[a collision-limit estimate on PBE0-D3(BJ)] gas-phase reaction Ru(dmbd)(CO)3 → Ru(CO)3 + dmbd, dmbd: 2,3-dimethylbutadiene (remark: not checked against measurements): log10 of an upper bound on the high-pressure rate constant in s⁻¹ (200 °C) = -10.2, log10 of an upper bound on the high-pressure rate constant in s⁻¹ (300 °C) = -4.9, log10 of an upper bound on the high-pressure rate constant in s⁻¹ (400 °C) = -1.1
[optB88-vdW//r2SCAN+rVV10] non-crystalline TiO2 with 4.1 surface OH groups per square nanometer, tetrakis(dimethylamido)hafnium adsorbed on a full inhibitor layer of aniline (bound by aniline + OH* → C6H6N* + H2O; 2.7 per nm²), less one molecule per cell,, 1.46 nm² periodic slab model (remark: not checked against measurements; one patch of a glass that a learned potential made): molecular adsorption energy (negative if bound) = -2.43 eV
[harmonic transition-state theory on optB88-vdW//rev-vdW-DF2] reaction SiCl* + H* → HCl* + Si* on Si-terminated CoSi2(111) (remark: the same calculation in rev-vdW-DF2 missed its lab check on barriers): log10 of the forward rate constant in s⁻¹ (200 °C, per site at unit coverages) = -3.4, log10 of the forward rate constant in s⁻¹ (300 °C, per site at unit coverages) = -0.3, log10 of the forward rate constant in s⁻¹ (400 °C, per site at unit coverages) = 1.8, log10 of the backward rate constant in s⁻¹ (300 °C, per site at unit coverages) = 8.9
[transition-state theory on ωB97M-V//r2SCAN+rVV10] hydroxylated monoclinic ZrO2(-111), with 4.5 bridging OH per nm², reaction O-H* + MoO2Cl2 → O-MoOCl2(OH)*, 1.33 nm² cell, gas at 10 Pa (remark: r2SCAN+rVV10 missed its lab check on sticking probabilities; includes a rearrangement of the surface; with estimated vibrations): log10 of the rate constant of the reaction from the adsorbed state in s⁻¹ (250 °C) = -1.2
[RPBE//r2SCAN+rVV10] α-cristobalite SiO2(101) with 4.9 F per nm², etch step (*O)SiF3 + HCl(g) → *OH + SiClF3(g) (HCl breaking the last Si-O back bond; once the site has reacted with 2 HF), 1.63 nm² cell (remark: r2SCAN+rVV10 missed its lab check on barriers): activation barrier (from the adsorbed state) = 1.71 eV, transition-state energy (relative to the separated reactants) = 1.79 eV, reverse barrier (from the adsorbed products) = 1.56 eV, overall barrier (largest rise from any state to a later one, desorption included) = 1.79 eV
[transition-state theory on r2SCAN+rVV10 with PBEsol's prefactor] a single Ru adatom on Ru(0001) with Mg in a quarter of its top layer (remark: not checked against measurements; the slab's magnetism may be an artefact; the added element's arrangement is assumed): rate per path of hopping in the easiest direction (25 °C) = 3.4e-17 s⁻¹, rate per path of hopping in the easiest direction (100 °C) = 2.4e-11 s⁻¹, rate per path of hopping in the easiest direction (250 °C) = 0.00011 s⁻¹, rate per path of hopping in the easiest direction (400 °C) = 0.55 s⁻¹
[r2SCAN+rVV10 with PBEsol's Born charges and ε∞] rutile TiO2 with 1 Bi for Ti and 1 F for O in 8 formula units, lowest arrangement found, stress-free, space group Cm, the ideal rutile cell's axes a ≤ b, single domain at 0 K and fixed strain (remark: this method missed its lab check; undoped rutile TiO2 comes out much too soft): lowest principal static permittivity = 26.2, middle principal static permittivity = 64.7, highest principal static permittivity = 67.2
[harmonic transition-state theory on r2SCAN+rVV10//rev-vdW-DF2] CH3C(O)2CHC(CH2)O(a) → CH3C(O)2CC(CH2)O(a) + H(a) on the Rh(211) facet (remark: the same calculation in rev-vdW-DF2 missed its lab check on barriers; the slab's lower magnetic state isn't used): log10 of the forward rate constant in s⁻¹ (200 °C) = 5.6, log10 of the forward rate constant in s⁻¹ (300 °C) = 7.0, log10 of the forward rate constant in s⁻¹ (400 °C) = 8.0, log10 of the backward rate constant in s⁻¹ (300 °C, per site at unit coverages) = 5.7
[r2SCAN+rVV10//rev-vdW-DF2] Co(CH3C(O)CHC(CH2)O) surface species on the (0001) facet of Co (remark: the same calculation in rev-vdW-DF2 missed its lab check): formation energy (against Co(s), CH4(g), H2O(g) and H2(g)) = 5.52 eV
[r2SCAN+rVV10] polar orthorhombic (Pca21) Hf0.5Zr0.5O2 with Sc on 3.12% of the cation sites and P on 3.12% of the cation sites, stress-free, one Hf15Zr15ScPO64 SQS, monodomain, 1 = long axis, 3 = polarization direction with fluorite as the nonpolar reference (remark: not checked against measurements): piezoelectric constant d33 = -1.8 pm/V, piezoelectric constant d31 = -3.4 pm/V, piezoelectric constant d32 = -2.5 pm/V, piezoelectric constant d15 = -2.6 pm/V, piezoelectric constant d24 = 7.5 pm/V, piezoelectric constant d33,f of a clamped film (along c) = -3.74 pm/V
[optB88-vdW//rev-vdW-DF2] B(ads) on Ir(211) predosed with F to 14.6 atoms per nm², periodic surface cell of 1.09 square nanometres (remark: the same calculation in rev-vdW-DF2 missed its lab check on clean surfaces; the layer rearranges into a higher form than its reference, and a lower one may exist; an adsorbed state may be short-lived; the layer has a lower arrangement that the search missed): formation energy (against BH3(g) and H2(g)) = 0.07 eV, change in adsorption energy from the clean surface (positive if weaker) = 2.05 eV
[r2SCAN+rVV10] bare Si0.5Ge0.5(100) in the p(2×2) buckled-dimer reconstruction, surface Si atom (bonded to 2 Si and Ge, and to N of the adsorbate; 0.6 Å below the adsorbate-free surface's top heavy atom) beside reacted SiMe2(NMe2)2 (split into C4H12NSi (on Ge and Si) and C2H6N (on Si)), coverage = 0.82/nm2 (remark: one random arrangement of the alloy; other products may be lower): shortest bond length Si-Si = 2.33 Å, longest bond length Si-Si = 2.40 Å, bond length Si-Ge = 2.51 Å, bond length Si-N (to the adsorbate) = 1.96 Å
[r2SCAN+rVV10] unpassivated a-HfO2 slab without adsorbates, MoCl5 adsorbed, 1.19 nm² periodic slab model (remark: one patch of a glass that a learned potential made): shortest distance from the molecule's Mo to the surface's O = 1.86 Å, shortest distance from the molecule's Cl to the surface's Hf = 2.57 Å, elongation of the molecule's most stretched Mo-Cl bond on adsorption = 16 %, net Bader charge of the adsorbed molecule = -0.37 e
[r2SCAN with spin–orbit coupling] HfRhSn (P-62c, no. 190), DFT-r2SCAN optimised crystal structure: product ρλ of resistivity and mean free path (constant mean free path, along a) = 87.1 ×10⁻¹⁶ Ω m², product ρλ of resistivity and mean free path (constant mean free path, along c) = 17.1 ×10⁻¹⁶ Ω m², product ρλ of resistivity and mean free path (constant mean free path, from the conductivity's mean over directions) = 36.9 ×10⁻¹⁶ Ω m²
[LC-ωPBE] SiO2 on Si0.75Ge0.25(110) strained to Si, Si dangling bond (backed by three Si, a centre of the Pb family) near the interface, 0.9 Å into the Si0.75Ge0.25 from interface 1, total charge 0, reaction: Si• + HF → Si-F + H (remark: one path at one site in one model; the released atom ends up bonded, not free; not checked against measurements): energy of the initial state relative to the neutral dangling bond alone and HF in the gas = 0.14 eV, energy of the transition state relative to the neutral dangling bond alone and HF in the gas = 1.36 eV, energy of the final state relative to the neutral dangling bond alone and HF in the gas = 0.10 eV, reaction energy from separated reactants to separated products = 0.18 eV
[a collision-limit estimate on CCSD(T)//PBE0-D3(BJ)] gas-phase reaction InMe(OMe)2 → In(OMe)2 + Me (remark: not checked against measurements): log10 of an upper bound on the high-pressure rate constant in s⁻¹ (200 °C) = -11.5, log10 of an upper bound on the high-pressure rate constant in s⁻¹ (300 °C) = -6.4, log10 of an upper bound on the high-pressure rate constant in s⁻¹ (400 °C) = -2.9
[ωB97X-D3(BJ)] gaseous ReO2(OMe), name: methoxodioxorhenium: Hirshfeld charge on the Re atom = 0.61 e, Hirshfeld charge on each lone O on the central Re = -0.30 e, Hirshfeld charge on the methoxo ligand = -0.02 e
[harmonic transition-state theory on rev-vdW-DF2] elementary step SiH2Cl2* + * → SiH2Cl* + Cl* on TaSi2(10-12) with Si termination (remark: this method missed its lab check on barriers): log10 of the forward rate constant in s⁻¹ (200 °C) = 10.0, log10 of the forward rate constant in s⁻¹ (300 °C) = 10.4, log10 of the forward rate constant in s⁻¹ (400 °C) = 10.7, log10 of the backward rate constant in s⁻¹ (300 °C, per site at unit coverages) = 5.1, log10 of the reaction probability per collision from the gas (300 °C) = 0.0
[r2SCAN-D4/SMD//B3LYP-D4] aqueous cleavage of the Hf-O bond of Hf(OH)3-OZr(OH)3 (a cluster model of doped or mixed HfO2) by HCl, 3 more waters included explicitly, 1 mol dm⁻³ etchant with its components already associated, metal first takes up the new ligand (remark: this method missed its lab check; the metal has fewer neighbors than in many solids, so may react far more easily than its film; the metal may hold too few waters; ωB97M-V's barriers on metals are below measured ones; forms with a further bridge, which can be much lower, were left out): Gibbs energy barrier at 25 °C (largest rise from the reactants or any minimum reached first) = 70.2 kJ/mol, log10 of the Eyring rate per bond in s⁻¹ (25 °C, 1 mol/L of preassociated etchant) = 0.5
[HISS] an O vacancy holding one H in amorphous InGaZnO4 of low density (4.75 g/cm³), mean over sites (remark: a learned potential made the glass; not checked against measurements; leaves out levels buried in the valence band, so may be too shallow; some of its traps are shallow in r2SCAN, and may ionise in a larger cell): filled Kohn-Sham defect level relative to the conduction band minimum (charge -1) = -1.14 eV
[r2SCAN] diamond cubic elemental silicon, Sn–vacancy pair (Vac_Si–Sn_Si), ground-state configuration along the migration path (remark: this method missed its lab check): relaxation volume (charge -1, Fermi level at the valence band top) = -10.9 Å³, relaxation volume (charge -1, Fermi level at the conduction band bottom) = -8.1 Å³
[a mean-field microkinetic model on RPBE//rev-vdW-DF2 (worse than guessing on published processes)] thermal ALD of Mo on Mo(110) using Mo(PhMe)2 followed by N2O, doses: 10 Pa for 2 s then 100 Pa for 10 s, with 5 s purges (remark: this model missed its lab check; depends on steps whose barriers are unknown; the model has no sink for the precursor's carbon, so any that stays limits growth; saturation is unsure, as dense layers rebuild the surface; no growth of Mo; that may be false, as this functional puts deposition too far uphill): net Mo growth per cycle (400 °C) = 0.015 atoms/nm²
[RPBE] Al3Zr (I4/mmm), off-center Cl on Zr's site, D023 structure (remark: not checked against measurements): formation energy relative to that of Cl's most stable site (extreme Al-rich limit, where a native defect costs no energy) = 0.00 eV, formation energy relative to that of Cl's most stable site (extreme Zr-rich limit, where a native defect costs no energy) = 1.22 eV, formation energy relative to that of Cl's most stable site (chemical potentials midway between their two extremes) = 0.00 eV
[r2SCAN] amorphous In-Ga-Zn-O (In:Ga:Zn = 3:2:1), O atom (neighbours Ga at 1.89 Å (which has 3 O), Zn at 1.93 Å (4 O), In at 2.11 Å (5 O); 3.18 Å from the defect) at an O vacancy (charge 0; the missing O was bonded to 2 In, 1 Ga and 1 Zn; nearest metals Zn at 1.7 Å, Ga at 1.7 Å, In at 2.6 Å, In at 3.0 Å and In at 3.7 Å) (remark: not checked against measurements; a learned potential made the glass; with the core hole its sign may differ): initial-state O 1s binding-energy shift (relative to its element's mean in the defect-free film) = -0.37 eV, initial-state O 1s binding-energy shift (relative to the same atom without the defect) = -0.25 eV
[PBE0-D3(BJ)//ωB97X-D3(BJ)] abstraction InCl3(g) + CH3(g) → InCl2(g) + CH3Cl(g): reaction enthalpy at 298 K = -0.3 kJ/mol
[ωB97M-V/SMD//B3LYP-D4] aqueous-phase reaction between H2O and Ge(GeH3)4 forming GeH4 and Ge(OH)(GeH3)3, 1 M undissociated species in pure water, implicit solvent only (remark: checked against only a few measurements): Gibbs energy of reaction at 25 °C = 22.0 kJ/mol, electronic energy of reaction = 44.4 kJ/mol
[RPBE//rev-vdW-DF2] PH3 on δ-Ni2Si(100), Ni-terminated, in the b < a < c axis setting (remark: the same calculation in rev-vdW-DF2 missed its lab check on binding energies): harmonic free energy of adsorption at 10 Pa (200 °C) = 0.07 eV, harmonic free energy of adsorption at 10 Pa (300 °C) = 0.29 eV, harmonic free energy of adsorption at 10 Pa (400 °C) = 0.50 eV
[RPBE//rev-vdW-DF2] Al(CH3CH(CH2)CH3)3Cl* → Al(CH3CH(CH2)CH3)3* + Cl* on the Al-terminated RuAl(100) surface (remark: this method puts whole depositions too far uphill): reaction energy (each species adsorbed separately) = 0.31 eV
[r2SCAN+rVV10//rev-vdW-DF2] the reaction TaBr3* → TaBr2* + Br* on N-terminated ε-TaN(10-11) (remark: this method puts whole depositions too far uphill): reaction energy (each species adsorbed separately) = -0.39 eV
[HSE06-D3(BJ)//r2SCAN+rVV10] amorphous AlOF, reaction Al* + 3 F* + 2 CO(g) → Al vacancy + AlF3(CO)2(g) at a top Al atom (originally bonded to 4 F and 2 O), 1.39 nm² supercell with the surface rebuilt (remark: not checked against measurements; one site of one small amorphous model): overall reaction energy per atom removed = 4.21 eV
[r2SCAN] β-trisilicon tetranitride (P63/m, no. 176), Pd atom occupying a Si lattice site, charge-state-specific ground-state geometry (remark: the spin is unsure; not checked against measurements): relaxation volume (charge 0) = 8.3 Å³
[DD-RSH-CAM] diamond-cubic germanium (Fd-3m, no. 227), B at an interstitial site: distance from the B atom to its nearest neighbour, Ge (charge -1) = 2.00 Å